First-principles data

formula & case & theory & remark & mean Cl-Ni ICOHP (added Cl bonded to 3 Ni, in an fcc hollow) [eV] & mean Cl-Ni bond order ICOBI (added Cl bonded to 3 Ni, in an fcc hollow) \\
\hline
clean Ni(111) surface after uptake of 1.6 Cl atoms/nm² & 0.62 nm^2 surface supercell & r²SCAN+rVV10 & from a provisional projection & -1.54 & 0.22 \\